Task: estimate the r2SCAN meta-GGA result for an In atom (bonded to 6 O; 2.33 Å from the defect) at an O vacancy holding two H (charge +2; as one H on metal and a hydroxyl; the missing O was bonded to 1 In, 1 Ga and 2 Zn; nearest metals Ga at 1.8 Å, Zn at 2.1 Å, In at 2.3 Å, Zn at 2.5 Å and Zn at 3.3 Å) in a-InGaZnO₄ (cooling rate 270 K/ps) (remark: not checked against measurements; a learned potential made the glass; without the cell's charged background, about 0.2 eV higher per unit of positive charge; with the core hole its sign may differ).
Answer: initial-state In 1s core-level binding energy shift relative to the In average in the defect-free film 0.40 eV and ΔE_B(In 1s, initial state) with respect to the same site in the defect-free cell 0.18 eV